Crystal	Case	Theory	Remark	Hirshfeld charge of the reacting H atom (at the transition state) [e]
amorphous Si2N2O surface bearing 1.7 NH2 groups, 3.4 OH groups and 3.4 NH groups per square nanometer	etch step (*O)Si(OH)3 + H2O(g) → *OH + Si(OH)4(g) (H2O breaking the last Si-O back bond; once the site has reacted with 2 H2O), at the Si atom initially coordinated to four O atoms at 1.62, 1.63, 1.63 and 1.68 Å, breaking the 1.68 Å bond, 1.18 nm² supercell	r2SCAN+rVV10	one patch of a glass that a learned potential made; one site of one small amorphous model; the surface is metastable, as it has a lower form	0.15